Simulation summary

We ran rev-vdW-DF2 on C2H5 on Hf/N-terminated HfN(100) (remark: the program warned about an electronic state) and found that its adsorbate net charge from Bader charge analysis is -0.65 e, its work-function difference between the surface with and without the adsorbate, one adsorbate per 1.03 nm² is 0.25 eV and its highest harmonic wavenumber of the adsorbate is 2936 cm⁻¹.
When O3/β-Mo2N(001) (clean surface) (0.69 intact molecules per nm²) is calculated with r2SCAN+rVV10 (remark: the surface is metastable, as it has a lower form; at best metastable, as a reacted form is lower in r2SCAN+rVV10), the Q_Bader(adsorbate), net is -1.29 e and the ΔΦ_ads is 0.36 eV.
We ran r2SCAN+rVV10 on OH/freestanding 1L-MoS2 with V_S in the top S plane at a concentration of 1 per 16 sites of that plane (0.72 intact molecules per nm²) and found that its Q_Bader(adsorbate), net is -0.59 e, its vacuum level shift upon adsorption is -0.17 eV and its absolute Hirshfeld spin moment of the adsorbate is 0.09 μB.
We ran r2SCAN+rVV10 on atomic O adsorbed on hydroxylated monoclinic HfO2(-111), with 2.3 terminal OH and 2.3 bridging OH per nm² (coverage of 0.76 nm⁻²) and found that its Q_Bader(adsorbate), net is -0.62 e, its vacuum level shift upon adsorption is 0.00 eV and its absolute Hirshfeld spin moment of the adsorbate is 0.00 μB.
When Ta(NMe2)5 adsorbed on bare AlN(10-10) (coverage 0.59 per nm², intact) is calculated with r2SCAN+rVV10 (remark: partly dissociated, with a bond stretched by over 18%; at best metastable, as a reacted form is lower in r2SCAN+rVV10), the Q_Bader(adsorbate), net is -0.44 e and the vacuum level shift upon adsorption is -0.96 eV.
When MoO2Cl2 on a chlorinated rutile TiO2(110) slab with 2.6 terminal and 2.6 bridging Cl per square nanometre (0.87 intact molecules per nm²) is calculated with r2SCAN+rVV10, the Q_Bader(adsorbate), net is 0.03 e and the vacuum level shift upon adsorption is -0.88 eV.
When Si(CH3)(N(C(CH3)(NCH3))(CH3)) adsorbed on Ru(0001) is calculated with rev-vdW-DF2, the adsorbate net charge from Bader charge analysis is 0.00 e, the work-function difference between the surface with and without the adsorbate, one adsorbate per 1.02 nm² is -1.36 eV and the highest harmonic wavenumber of the adsorbate is 3031 cm⁻¹.
We ran rev-vdW-DF2 on SiCl2CH3 adsorbate on CoSi2(111), Si-terminated and found that its adsorbate net charge from Bader charge analysis is -0.11 e, its work-function difference between the surface with and without the adsorbate, one adsorbate per 1.12 nm² is 0.24 eV and its highest harmonic wavenumber of the adsorbate is 3028 cm⁻¹.